Relaxed structures from a DFT study of interstitial O near the interface of SiO2 on the polar faces of 4H-SiC

They can include metastable forms and reference structures, such as a clean host or a free molecule. Learned potentials proposed many of the starting structures, and made any amorphous part.

A periodic cell (C182H16O127Si240, charge +1, net moment 1 μB), relaxed in HSE06:
565
Lattice="10.6704 11.089 0 -11.524 11.089 0 -0.8096 0.6209 25.9901" pbc="T T T"
Si 1.027 3.954 0.394
C 2.069 2.434 0.496
C 4.079 4.684 0.518
C 3.615 15.737 0.513
C -7.926 7.642 0.635
C -6.532 12.722 0.642
C -4.921 6.855 0.716
C 6.173 6.886 0.71
C 3.207 7.675 0.658
C -2.806 9.02 0.709
C 8.28 9.048 0.713
C -8.781 10.614 0.747
C -3.538 12.13 0.744
C 4.494 12.727 0.661
C 0.539 16.401 0.731
C -1.815 6.009 0.79
C 0.217 8.268 0.821
C -5.784 9.82 0.782
C 5.302 9.828 0.797
C 2.321 10.566 0.766
C -0.661 11.194 0.777
C 10.416 11.24 0.778
C 7.475 12.088 0.802
C 1.457 13.477 0.769
C -1.504 14.142 0.803
C -4.476 14.988 0.788
C 6.56 14.978 0.806
C -2.332 17.168 0.811
C -0.238 19.399 0.806
O 1.307 5.627 0.858
C -1.218 2.984 0.978
Si -7.803 14.002 1.214
Si 3.192 13.997 1.244
Si 2.315 16.957 1.182
Si 2.93 5.979 1.289
Si -3.21 7.307 1.349
Si -6.212 8.09 1.338
Si -9.199 8.853 1.341
Si -4.053 10.324 1.279
Si 7.017 10.309 1.308
Si -10.069 11.848 1.331
Si -5.746 16.245 1.311
Si 5.28 16.225 1.314
Si -2.432 4.32 1.445
Si 4.909 8.116 1.355
Si 1.914 8.845 1.373
Si -1.104 9.495 1.389
Si -7.051 11.055 1.359
Si 4.031 11.053 1.377
Si 1.036 11.759 1.39
Si -4.892 13.266 1.364
Si 6.138 13.259 1.393
Si 0.181 14.678 1.397
Si -2.772 15.419 1.403
Si -0.648 17.69 1.442
Si -3.652 18.426 1.359
Si -1.533 20.609 1.384
Si -0.172 6.59 1.473
Si -1.876 12.453 1.512
Si 9.127 12.377 1.573
C -0.043 3.587 1.723
C -7.915 13.999 3.125
C 2.314 16.946 3.13
C 0.455 3.579 3.162
C 2.784 5.863 3.161
C -3.215 7.316 3.231
C -6.22 8.081 3.219
C 4.88 8.076 3.235
C -9.194 8.828 3.226
C 1.907 8.814 3.249
C -4.061 10.317 3.192
C 7.018 10.303 3.218
C -7.064 11.049 3.234
C -10.066 11.806 3.221
C -4.93 13.25 3.242
C 3.184 13.995 3.171
C -5.785 16.212 3.203
C 5.277 16.211 3.211
C -3.646 18.416 3.241
C -2.415 4.375 3.3
C -0.203 6.561 3.295
C -1.093 9.521 3.265
C 4.028 11.04 3.253
C 1.04 11.762 3.267
C -1.92 12.48 3.342
C 6.143 13.244 3.268
C 0.191 14.705 3.272
C -2.783 15.453 3.271
C -0.65 17.672 3.292
C -1.529 20.622 3.263
C 9.134 12.451 3.386
Si 2.281 4.117 3.741
Si -4.505 8.577 3.834
Si -8.347 12.28 3.839
Si -6.219 14.488 3.839
Si 1.908 15.226 3.83
Si 4.006 17.443 3.832
Si 0.165 1.88 3.928
Si -0.713 4.855 3.915
Si -3.695 5.609 3.879
Si 4.474 6.348 3.863
Si 1.508 7.087 3.878
Si -1.516 7.809 3.893
Si 6.591 8.571 3.858
Si -7.492 9.32 3.862
Si 3.609 9.315 3.884
Si 0.617 10.037 3.893
Si 8.705 10.731 3.934
Si -2.372 10.755 3.905
Si -5.354 11.525 3.861
Si 5.732 11.517 3.884
Si 2.753 12.276 3.868
Si -0.217 12.992 3.93
Si -3.224 13.729 3.898
Si 7.841 13.723 3.919
Si 4.864 14.486 3.863
Si -1.076 15.942 3.899
Si -4.074 16.69 3.865
Si 1.065 18.179 3.852
Si -1.94 18.902 3.894
Si 0.189 21.141 3.861
C 2.301 4.121 5.672
C 4.452 6.345 5.745
C -4.51 8.571 5.731
C 6.584 8.564 5.749
C -5.359 11.512 5.748
C -8.349 12.268 5.739
C -6.225 14.477 5.734
C 1.912 15.223 5.737
C 4.016 17.442 5.731
C 1.062 18.174 5.744
C 0.186 1.901 5.792
C -0.674 4.858 5.779
C -3.673 5.607 5.76
C 1.487 7.08 5.755
C -1.516 7.809 5.769
C -7.493 9.313 5.753
C 3.604 9.307 5.771
C 0.618 10.035 5.78
C 8.711 10.748 5.801
C -2.376 10.758 5.78
C 5.735 11.507 5.769
C 2.752 12.267 5.766
C -0.229 12.992 5.799
C -3.232 13.727 5.772
C 7.855 13.726 5.789
C 4.875 14.477 5.757
C -1.083 15.945 5.773
C -4.084 16.689 5.75
C -1.942 18.903 5.772
C 0.189 21.135 5.758
Si 0.619 3.63 6.376
Si -2.39 4.368 6.386
Si 2.75 5.837 6.368
Si -0.224 6.584 6.38
Si -3.241 7.335 6.368
Si -6.218 8.075 6.37
Si 4.881 8.07 6.387
Si -9.194 8.81 6.383
Si 1.904 8.806 6.4
Si -1.091 9.537 6.403
Si -4.087 10.283 6.395
Si 7.005 10.276 6.414
Si -7.066 11.034 6.383
Si 4.03 11.031 6.404
Si -10.049 11.765 6.398
Si 1.051 11.764 6.412
Si -1.949 12.489 6.389
Si 9.138 12.484 6.395
Si -4.946 13.232 6.374
Si 6.145 13.23 6.393
Si -7.931 13.988 6.361
Si 3.177 13.988 6.397
Si 0.21 14.724 6.386
Si -2.796 15.455 6.377
Si -5.795 16.202 6.367
Si 5.287 16.209 6.373
Si 2.328 16.942 6.386
Si -0.645 17.674 6.373
Si -3.66 18.42 6.37
Si -1.515 20.624 6.404
C 0.637 3.633 8.249
C -0.217 6.587 8.247
C -3.24 7.34 8.238
C -2.795 15.45 8.249
C -5.8 16.203 8.242
C 5.291 16.207 8.249
C -0.64 17.676 8.245
C -3.664 18.426 8.24
C -2.375 4.363 8.255
C 2.751 5.838 8.265
C -6.215 8.072 8.261
C 4.882 8.067 8.272
C -9.194 8.805 8.271
C 1.902 8.8 8.282
C -1.09 9.539 8.282
C -4.088 10.286 8.282
C 7.007 10.282 8.297
C -7.068 11.029 8.276
C 4.029 11.025 8.294
C -10.049 11.765 8.284
C 1.048 11.763 8.296
C -1.951 12.484 8.256
C 9.143 12.483 8.26
C -4.949 13.221 8.252
C 6.146 13.219 8.268
C -7.922 13.983 8.262
C 3.181 13.979 8.291
C 0.215 14.722 8.259
C 2.327 16.937 8.28
C -1.513 20.628 8.283
Si -1.064 3.109 8.85
Si -1.941 6.121 8.828
Si -4.534 14.95 8.834
Si 6.556 14.951 8.842
Si -2.362 17.208 8.826
Si 1.047 5.348 8.908
Si -4.939 6.838 8.89
Si -7.913 7.573 8.914
Si 3.184 7.565 8.914
Si 0.193 8.305 8.905
Si -2.805 9.052 8.904
Si -5.794 9.791 8.918
Si 5.302 9.787 8.931
Si -8.769 10.529 8.91
Si 2.327 10.526 8.922
Si -11.764 11.27 8.908
Si -0.668 11.271 8.911
Si -3.654 12.012 8.913
Si 7.441 12.011 8.924
Si -6.649 12.748 8.928
Si 4.449 12.745 8.949
Si -9.62 13.495 8.917
Si 1.479 13.494 8.931
Si -1.486 14.198 8.851
Si -7.495 15.699 8.91
Si 3.6 15.703 8.923
Si 0.623 16.44 8.914
Si -5.362 17.923 8.891
Si -0.23 19.394 8.902
Si -3.229 20.139 8.907
C -1.047 3.096 10.705
C -1.938 6.124 10.671
C -1.472 14.183 10.707
C -4.542 14.938 10.68
C 6.552 14.939 10.688
C -2.362 17.212 10.67
C 1.049 5.344 10.813
C -4.935 6.834 10.782
C -7.907 7.571 10.816
C 3.19 7.567 10.815
C 0.191 8.297 10.789
C -2.805 9.048 10.793
C -5.791 9.788 10.819
C 5.305 9.786 10.829
C -8.772 10.528 10.796
C 2.324 10.525 10.806
C -11.767 11.277 10.795
C -0.671 11.276 10.798
C -3.649 12.015 10.819
C 7.448 12.015 10.828
C -9.619 13.502 10.82
C 1.478 13.501 10.832
C -7.489 15.699 10.812
C 3.607 15.7 10.825
C 0.623 16.433 10.819
C -5.36 17.921 10.782
C -0.234 19.386 10.788
C -3.23 20.137 10.796
C -6.648 12.744 10.855
C 4.449 12.741 10.872
Si -2.368 4.357 11.09
Si -2.793 15.445 11.089
Si -5.33 5.096 11.389
Si 2.762 5.844 11.448
Si -0.26 6.562 11.395
Si -3.219 7.302 11.386
Si -9.202 8.803 11.416
Si 1.894 8.799 11.418
Si -1.087 9.545 11.394
Si -4.08 10.283 11.435
Si 7.018 10.282 11.442
Si -10.054 11.768 11.403
Si 1.042 11.766 11.41
Si -4.922 13.256 11.444
Si -5.755 16.183 11.382
Si -0.686 17.652 11.396
Si -3.643 18.389 11.386
Si -1.512 20.634 11.394
Si -1.512 1.428 11.454
Si 0.601 3.623 11.453
Si -6.199 8.065 11.461
Si 4.898 8.061 11.463
Si -7.078 11.002 11.474
Si 4.018 11 11.485
Si -1.94 12.517 11.453
Si 6.175 13.256 11.455
Si -7.926 13.993 11.492
Si 3.17 13.993 11.505
Si 0.174 14.713 11.459
Si 2.335 16.936 11.454
C -2.36 4.337 12.812
C -2.786 15.427 12.811
C -5.282 5.082 13.266
C 2.784 5.858 13.349
C -0.286 6.531 13.291
C -3.198 7.269 13.277
C -9.22 8.798 13.287
C 1.877 8.794 13.291
C -1.083 9.557 13.26
C -4.078 10.279 13.321
C 7.018 10.28 13.326
C -10.049 11.769 13.257
C 1.047 11.766 13.265
C -5.708 16.17 13.258
C -0.713 17.621 13.293
C -3.624 18.357 13.278
C -1.509 20.648 13.26
C -1.516 1.453 13.427
C 0.563 3.626 13.402
C -6.179 8.057 13.4
C 4.918 8.055 13.4
C -7.079 10.982 13.395
C 4.016 10.98 13.404
C -1.944 12.541 13.427
C -4.905 13.266 13.372
C 6.192 13.267 13.384
C 0.134 14.715 13.41
C 2.356 16.95 13.356
C -7.943 14.011 13.451
C 3.152 14.011 13.465
Si -0.905 4.792 13.839
Si -3.46 5.436 13.787
Si -1.503 7.813 13.84
Si -1.333 15.882 13.841
Si -3.888 16.525 13.785
Si -1.929 18.903 13.84
Si -2.743 2.882 13.872
Si -6.543 6.3 13.918
Si 4.555 6.297 13.913
Si 1.42 7.069 13.89
Si -10.48 10.047 13.878
Si 0.616 10.044 13.881
Si -2.37 10.774 13.926
Si 8.728 10.774 13.927
Si -3.171 13.97 13.868
Si 0.992 18.163 13.891
Si 0.224 1.874 13.988
Si 2.247 4.196 14.031
Si -4.434 8.526 13.955
Si 6.663 8.525 13.957
Si -7.543 9.216 14.029
Si 3.555 9.214 14.032
Si -5.354 11.518 13.957
Si 5.74 11.517 13.965
Si -8.364 12.238 13.954
Si 2.731 12.235 13.966
Si -0.204 12.961 13.993
Si -6.176 14.503 13.95
Si 4.919 14.505 13.961
Si 1.817 15.287 14.041
C -2.378 4.408 15.127
C -2.809 15.495 15.127
H 1.262 7.137 15.337
H 0.832 18.236 15.338
O -6.303 6.165 15.546
O 4.798 6.16 15.54
O -1.558 7.94 15.469
O -10.426 10.216 15.521
O 0.667 10.206 15.525
O -1.984 19.031 15.469
O 0.427 1.657 15.647
O 1.998 4.484 15.646
O -4.104 8.559 15.584
O 6.993 8.559 15.586
O -7.769 8.939 15.646
O 3.332 8.938 15.649
O -2.363 10.508 15.555
O 8.735 10.509 15.556
O -5.451 11.524 15.572
O 5.631 11.523 15.58
O -8.572 12.119 15.583
O 2.519 12.11 15.595
O -6.008 14.716 15.579
O 5.084 14.722 15.589
O -0.001 12.739 15.652
O 1.564 15.575 15.656
Si -2.609 8.998 16.121
Si -3.035 20.088 16.121
H -2.394 4.449 16.212
Si -9.994 11.633 16.211
Si 1.096 11.622 16.221
H -2.828 15.535 16.212
Si -6.332 16.002 16.507
Si 4.758 16.008 16.515
H -0.701 1.748 17.079
Si 2.409 5.136 17.077
O 2.452 6.749 17.076
Si -8.021 8.245 17.106
Si 3.086 8.243 17.109
Si -5.291 11.822 17.136
Si 5.789 11.829 17.143
H -1.115 12.854 17.072
Si 1.972 16.227 17.09
O 2.012 17.841 17.081
O -4.06 12.844 17.323
O 7.018 12.858 17.315
O -7.638 15.659 17.392
O 3.452 15.666 17.401
O -4.826 5.28 17.649
O -5.247 16.366 17.64
O -2.342 8.935 17.688
O -6.623 12.535 17.732
O 4.457 12.54 17.744
O -2.77 20.024 17.687
O -6.568 8.183 17.795
O 4.539 8.187 17.8
O -9.874 11.492 17.811
O 1.208 11.471 17.823
O -1.086 1.529 17.937
O -5.022 10.391 17.854
O 6.07 10.402 17.865
O -1.488 12.634 17.934
O -9.016 9.097 18.056
O 2.089 9.087 18.063
O 1.517 4.589 18.309
O 1.082 15.679 18.324
Si -2.901 13.228 18.379
Si 8.178 13.236 18.37
O -2.38 3.769 18.487
O -2.811 14.849 18.513
Si -5.517 9.06 18.635
Si 5.584 9.066 18.645
O -2.139 6.469 18.707
O -2.576 17.55 18.694
Si -2.705 7.974 18.929
Si -9.614 10.321 18.929
Si 1.485 10.303 18.941
Si -3.127 19.058 18.926
O -4.315 8.059 19.038
O -4.736 19.158 19.048
Si -6.953 13.297 19.124
Si 4.128 13.303 19.137
Si -5.215 5.034 19.243
O -8.513 13.685 19.247
Si -5.642 16.121 19.233
O 2.568 13.693 19.271
O -6.028 14.566 19.395
O 5.058 14.571 19.403
Si -2.397 5.056 19.469
Si -2.829 16.148 19.479
Si 1.906 3.698 19.616
Si 1.464 14.799 19.643
H -6.259 5.932 19.727
O 0.099 9.97 19.694
H -6.695 17.013 19.708
O -0.347 21.109 19.66
O -3.314 12.514 19.773
O 7.746 12.551 19.772
O -6.222 9.554 19.989
O 4.879 9.558 20
O 0.552 2.978 20.134
O -3.867 5.215 20.124
O -8.575 10.662 20.146
O -4.304 16.314 20.124
O 2.524 10.658 20.153
O 0.111 14.093 20.182
O -2.049 8.575 20.264
O -6.548 12.25 20.276
O 4.541 12.256 20.287
O -2.446 19.646 20.253
O -1.304 4.81 20.63
O -1.742 15.926 20.646
Si -7.029 10.765 20.658
Si 4.068 10.768 20.668
O 2.458 4.642 20.848
Si -0.993 9.647 20.836
Si -1.425 20.759 20.808
O 2.015 15.744 20.87
Si -0.487 3.551 21.241
O 9.228 10.942 21.295
O -1.812 10.951 21.327
Si -2.814 12.225 21.271
Si 8.252 12.234 21.264
Si -0.933 14.677 21.285
O -1.514 2.416 21.722
O -1.96 13.527 21.734
O 1.062 6.66 21.787
O 0.626 17.781 21.753
O -0.27 8.941 22.114
O -0.658 20.102 22.078
Si 1.675 5.202 22.153
O -6.575 10.688 22.215
O 4.518 10.692 22.226
O -4.138 11.986 22.194
O 6.933 12.027 22.202
Si 1.231 16.331 22.165
O 0.45 4.156 22.433
O -0.006 15.301 22.482
Si 0.166 7.555 22.787
Si -0.226 18.716 22.759
Si -5.445 11.515 23.043
Si 5.628 11.546 23.057
O -1.161 6.669 23.178
O -1.549 17.879 23.219
O 2.541 5.449 23.509
O 2.107 16.594 23.503
O -6.224 12.686 23.812
O 4.817 12.69 23.832
O 0.728 18.98 24.049
O 1.094 7.811 24.117
O -2.697 15.557 24.131
O -2.68 4.402 24.159
Si -1.678 5.69 24.339
O -6.031 5.995 24.327
O 3.902 8.147 24.292
O -7.149 8.205 24.299
O -4.388 8.215 24.325
O -8.761 10.099 24.326
O 2.312 10.058 24.325
O -4.932 10.623 24.283
O 6.162 10.679 24.303
O -0.003 11.259 24.348
O -11.1 11.365 24.344
O -8.805 12.637 24.327
O -1.763 13.128 24.342
O -7.364 14.8 24.279
O 3.661 14.79 24.252
O -6.417 17.098 24.314
O -4.856 19.37 24.297
O -1.404 2.093 24.371
O -2.381 10.379 24.36
O 2.232 12.629 24.371
O -2.811 21.507 24.362
Si -1.935 16.973 24.489
Si -7.809 16.282 24.599
Si 3.238 16.27 24.615
Si -7.373 13.284 24.743
Si -5.775 7.511 24.839
Si 5.322 7.535 24.831
Si 2.405 8.521 24.781
Si -8.661 8.555 24.772
Si -3.774 9.667 24.844
Si 7.314 9.707 24.848
Si 3.662 13.291 24.761
O -0.361 4.927 24.939
Si -9.588 11.34 24.89
Si 1.496 11.305 24.91
Si -1.465 11.636 24.904
Si 9.616 11.685 24.905
Si -2.409 3.109 25.14
Si -2.722 14.218 25.07
O -0.532 16.759 25.314
O -2.396 6.724 25.365
O -4.068 13.234 25.361
O 6.969 13.19 25.437
H -10.032 13.891 25.445
O -2.974 17.863 25.369
H -0.621 8.843 25.717
H -6.621 10.444 25.679
H 4.473 10.451 25.694
H 0.565 14.107 25.665
H -5.254 15.599 25.685
H 5.791 15.587 25.703
H -1.076 19.973 25.702
